DFT-HSE06 gives a complex of a Si substitutional on Al and an Al vacancy defect in corundum (Al2O3) (charge +1, spin 3/2, about C3 symmetry, nucleus: Al with 6 O at 1.85 to 1.96 Å, 4.0 Å from the atom with the most spin, mean of 3 alike) (remark: the ground state is unsure; the isotropic part lacks core polarization) an isotropic hyperfine parameter a for ²⁷Al of 1.45 MHz and a b(²⁷Al) = (A∥ − A_iso)/2 of 0.67 MHz.